In the lab, TiO2 (P42/mnm) shows an electronic permittivity of 7.37 (rutile, weighted mean over directions) and a refractive index of 2.616 (rutile, at 589 nm, lower of two principal indices).
Task: estimate the LDA result for rutile titanium(IV) oxide.
Answer: lowest optical phonon at the zone centre (negative if imaginary) 110.5 cm⁻¹, mean electronic relative permittivity 8.029 and long-wavelength refractive index (mean over directions) 2.833

Task: estimate the rigid-ion Morse (force field) result for TiSiO4 (Cmmm).
Answer: lowest optical phonon at the zone centre (negative if imaginary) 39.45 cm⁻¹

Task: estimate the PET-MAD-S 1.6 (machine-learned potential) result for Zr2Pb2N3F3 (Pmmm).
Answer: lowest optical phonon at the zone centre (negative if imaginary) -188.3 cm⁻¹

Task: estimate the LDA result for zincite (zinc monoxide).
Answer: lowest optical phonon at the zone centre (negative if imaginary) 87.35 cm⁻¹